DFT results

r2SCAN+rVV10 with HSE06 band edges predicts that trigonal Te (10-10) on top of tetragonal FeGa3 (101) has a valence band lineup (film measured from the substrate) of 0.37 eV and a conduction band lineup (film measured from the substrate) of -0.14 eV.
r2SCAN+rVV10 with HSE06 band edges predicts that orthorhombic GeSe (001) on top of orthorhombic SrH2 (100) has a valence band lineup (film measured from the substrate) of 1.68 eV and a conduction band lineup (film measured from the substrate) of -1.20 eV.
r2SCAN+rVV10 with HSE06 band edges predicts that orthorhombic ZnSiN2 (010) on top of cubic pyrochlore Ca2Ta2O7 (100) has a valence band lineup (film measured from the substrate) of -0.62 eV and a conduction band lineup (film measured from the substrate) of 0.55 eV.
r2SCAN+rVV10 with HSE06 band edges gives cubic CoAl2O4 (110) on top of orthorhombic LaGaO3 (100) a valence band lineup (film measured from the substrate) of 1.68 eV and a conduction band lineup (film measured from the substrate) of 1.27 eV.